Computed values

At the HISS level, Al3Ti2W in P2/m shows a calculated band gap of 0.0 eV.